r2SCAN on r2SCAN+rVV10 geometries predicts that a surface Ge atom (bonded to 3 Ge, and to O of the adsorbate; 3.3 Å below the adsorbate-free surface's top heavy atom) beside reacted O3 (split into 2 × O (on Si) and O (on Ge and Si)) on (2×1)-reconstructed Si0.5Ge0.5(100) with each dimer atom capped by a single Cl (areal coverage of 0.82 per square nanometer) (remark: one random arrangement of the alloy; other products may be lower) has a Bader charge of Ge (ground state) of 0.62 e and a Bader charge of Ge (with the core hole, counting its charge) of 0.41 e.
r2SCAN meta-GGA predicts that germanium in place of an ruthenium atom in amorphous Ru50Zr50 (site average) (remark: a learned potential made the glass) has a Bader charge of Ge of -0.97 e, a Bader volume of Ge of 20.0 Å³, a magnetic moment of Ge of 0 μB and a distance from Ge to its nearest atom of 2.60 Å.